Computed values

According to HISS, an O vacancy near the interface of amorphous HfO2 on monolayer MoS2 (d = 6.1 Å from interface 1 into a-HfO2, local coordination 3 × Hf) (remark: one site in one model; shallow levels aren't counted; includes a wider rearrangement of the stack; a lower structure may be missing) has an equilibrium defect charge for any Fermi-level position within the band gap of monolayer MoS2 of 2 e.

At the HISS level, an O dangling bond (backed by two Al) with F in place of the O near the interface of amorphous Al2O3 on monolayer MoS2 (d_int = 2.0 Å (in a-Al2O3, from interface #2)) (remark: one site in one model; shallow levels aren't counted) shows an equilibrium defect charge for any Fermi-level position within the band gap of monolayer MoS2 of 0.00 e.